First-principles data

DFT-LDA run on sodium gallium telluride NaGaTe2 (space group R-3m) finished: reflectance at 589 nm = 41.35 %, refractive index at 589 nm = 3.833, extinction coefficient at 589 nm = 1.669, refractive index at 193 nm = 1.019, extinction coefficient at 193 nm = 2.074
SOGGA11 run on intermetallic Zr2AuGa3 (space group R-3m) finished: reflectance at 589 nm = 47.65 %, refractive index at 589 nm = 3.611, extinction coefficient at 589 nm = 2.516, refractive index at 193 nm = 1.190, extinction coefficient at 193 nm = 2.449
DFT (PBEsol) run on intermetallic Hf3Mn2Ag (space group P4/mmm) finished: reflectance at 589 nm = 55.46 %, refractive index at 589 nm = 3.975, extinction coefficient at 589 nm = 3.309, refractive index at 193 nm = 1.294
r2SCAN meta-GGA run on lanthanum copper oxide La2CuO4 (space group Cmce) finished: reflectance at 589 nm = 6.078 %, refractive index at 589 nm = 1.597, extinction coefficient at 589 nm = 0.238, refractive index at 193 nm = 2.560, extinction coefficient at 193 nm = 1.002
DFT-LDA run on intermetallic TiW2Mn (space group P4/nmm) finished: reflectance at 589 nm = 60.44 %, refractive index at 589 nm = 4.214, extinction coefficient at 589 nm = 3.928, refractive index at 193 nm = 0.971, extinction coefficient at 193 nm = 2.957
DFT (PBEsol) run on hafnium carbide Hf2C3 (space group Cmcm) finished: reflectance at 589 nm = 52.84 %, refractive index at 589 nm = 2.873, extinction coefficient at 589 nm = 3.061, refractive index at 193 nm = 1.993, extinction coefficient at 193 nm = 1.978
LAK run on PdCo2GeSi2 (space group P4/mmm), 12 GPa finished: reflectance at 589 nm = 51.43 %, refractive index at 589 nm = 2.684, extinction coefficient at 589 nm = 2.921, refractive index at 193 nm = 2.804, extinction coefficient at 193 nm = 2.196
DFT (PBEsol) run on PtSiCSn (space group Pmm2) finished: reflectance at 589 nm = 57.87 %, refractive index at 589 nm = 2.198, extinction coefficient at 589 nm = 3.262, refractive index at 193 nm = 1.803, extinction coefficient at 193 nm = 1.927
DFT (PBEsol) run on ordered SrAu5Al0.5Ga0.5 (space group P-4m2) finished: reflectance at 589 nm = 63.12 %, extinction coefficient at 193 nm = 1.545
rev-vdW-DF2 run on As2S3 (space group P2_1/m) finished: reflectance at 589 nm = 50.70 %, refractive index at 193 nm = 1.195, extinction coefficient at 193 nm = 1.854; vs expt.: As2S3 (amorphous): refractive index 2.415
DFT (PBEsol) run on Mn4CoAl5 (space group P4/mmm), +1% biaxial strain in the (001) plane finished: reflectance at 589 nm = 50.01 %, refractive index at 589 nm = 2.470, extinction coefficient at 589 nm = 2.779, refractive index at 193 nm = 2.327, extinction coefficient at 193 nm = 2.534
DFT (PBEsol) run on ScGeIO6 (space group P312) (remark: doubtful: two programs disagree under PBEsol) finished: reflectance at 589 nm = 12.16 %, refractive index at 589 nm = 2.042, extinction coefficient at 589 nm = 0.209, refractive index at 193 nm = 2.448
DFT (PBEsol) run on intermetallic IrRh6In (space group P4/mmm), uniaxial strain ε = +3% along [001] finished: reflectance at 589 nm = 76.64 %, refractive index at 589 nm = 2.443, refractive index at 193 nm = 0.954, extinction coefficient at 193 nm = 1.855
DFT (PBEsol) run on AuCu3 (space group Pmm2) finished: reflectance at 589 nm = 68.40 %, extinction coefficient at 589 nm = 3.730, extinction coefficient at 193 nm = 1.428
r2SCAN meta-GGA run on intermetallic FeRhPt4 (space group Amm2), at the lattice parameters of FeRhNi4 finished: reflectance at 589 nm = 72.15 %, refractive index at 589 nm = 3.190, extinction coefficient at 589 nm = 5.317, refractive index at 193 nm = 1.228, extinction coefficient at 193 nm = 2.336
r2SCAN meta-GGA run on KBa2O6Cl (space group R-3m) finished: reflectance at 589 nm = 11.01 %, refractive index at 589 nm = 1.993, extinction coefficient at 589 nm = 0.000, refractive index at 193 nm = 2.410, extinction coefficient at 193 nm = 0.288
TASK run on intermetallic Zr3Ru (space group Pm-3n) finished: reflectance at 589 nm = 62.30 %, refractive index at 589 nm = 3.893, extinction coefficient at 589 nm = 4.166, refractive index at 193 nm = 1.363, extinction coefficient at 193 nm = 2.369
SCAN run on molybdenum chloride MoCl3 (space group Pm-3m), 0.5 GPa finished: reflectance at 589 nm = 21.77 %, refractive index at 589 nm = 0.409, extinction coefficient at 589 nm = 0.324, refractive index at 193 nm = 1.963, extinction coefficient at 193 nm = 1.518
MGGAC run on intermetallic TiCu6Al (space group Pmm2) finished: reflectance at 589 nm = 55.07 %, refractive index at 589 nm = 3.319, extinction coefficient at 589 nm = 3.301, refractive index at 193 nm = 1.202, extinction coefficient at 193 nm = 2.102
DFT (PBEsol) run on NbFeGa5 (space group P4/mmm), on the lattice of ZrFeGa5 finished: reflectance at 589 nm = 48.51 %, refractive index at 589 nm = 3.168, extinction coefficient at 589 nm = 2.691, refractive index at 193 nm = 1.109, extinction coefficient at 193 nm = 2.959
DFT (PBEsol) run on beta-tin Si (space group I4_1/amd) finished: reflectance at 589 nm = 71.10 %, refractive index at 589 nm = 4.750, refractive index at 193 nm = 0.406, extinction coefficient at 193 nm = 2.817; vs expt.: Si (Fd-3m): refractive index 3.49 (median index)
DFT (PBEsol) run on intermetallic Mo2Ir3Co3 (space group Pm) finished: reflectance at 589 nm = 66.51 %, refractive index at 589 nm = 5.076, extinction coefficient at 589 nm = 4.869, refractive index at 193 nm = 0.975, extinction coefficient at 193 nm = 2.512
DFT (PBEsol) run on AuSbSn (space group R-3m) finished: reflectance at 589 nm = 74.06 %, refractive index at 589 nm = 2.015, extinction coefficient at 589 nm = 4.688, refractive index at 193 nm = 0.738, extinction coefficient at 193 nm = 2.021
r2SCAN meta-GGA run on ordered Sn0.5Ge0.5P (space group I-42d) finished: reflectance at 589 nm = 49.56 %, refractive index at 589 nm = 3.238, extinction coefficient at 589 nm = 2.778, refractive index at 193 nm = 1.110, extinction coefficient at 193 nm = 2.413
OFR2 run on hafnium vanadium carbide Hf5VC6 (space group C2/m) finished: reflectance at 589 nm = 46.13 %, refractive index at 589 nm = 3.612, extinction coefficient at 589 nm = 2.355, refractive index at 193 nm = 1.926, extinction coefficient at 193 nm = 1.899
SCAN+rVV10 run on nickel platinum silicide NiPt3Si8 (space group Pm-3m) finished: reflectance at 589 nm = 39.38 %, refractive index at 193 nm = 2.122, extinction coefficient at 193 nm = 2.051
DFT-LDA run on intermetallic Pd3Au3In2 (space group Pmmm) finished: reflectance at 589 nm = 58.97 %, refractive index at 589 nm = 2.542, extinction coefficient at 589 nm = 3.498, refractive index at 193 nm = 1.485, extinction coefficient at 193 nm = 1.794
DFT (PBEsol) run on lithium cobalt nitride LiCoN (space group Pmn2_1), under biaxial strain of +1.5% in the (010) plane finished: reflectance at 589 nm = 55.99 %, refractive index at 589 nm = 3.140, extinction coefficient at 589 nm = 3.377, refractive index at 193 nm = 1.621, extinction coefficient at 193 nm = 1.597
DFT (PBEsol) run on L12 TiAl3 (space group Pm-3m), -1.5% biaxial strain in the (001) plane finished: reflectance at 589 nm = 50.95 %, refractive index at 589 nm = 3.225, extinction coefficient at 589 nm = 2.906, refractive index at 193 nm = 0.811, extinction coefficient at 193 nm = 3.165
r2SCAN meta-GGA run on calcium tungsten tin oxide Ca4WSnO8 (space group P4/mmm) finished: reflectance at 589 nm = 7.157 %, refractive index at 589 nm = 1.720, extinction coefficient at 589 nm = 0.107, refractive index at 193 nm = 2.287, extinction coefficient at 193 nm = 0.583
v2-sregTM run on NbWS4 (space group P2/m) (remark: doubtful: the result may have an error that comes from the set-up or the analysis) finished: reflectance at 589 nm = 22.68 %, refractive index at 589 nm = 1.594, extinction coefficient at 589 nm = 1.232
DFT (PBEsol) run on H6MnO3F3 (space group R3m) finished: reflectance at 589 nm = 4.045 %, refractive index at 589 nm = 1.502, extinction coefficient at 589 nm = 0.029, refractive index at 193 nm = 1.467, extinction coefficient at 193 nm = 0.258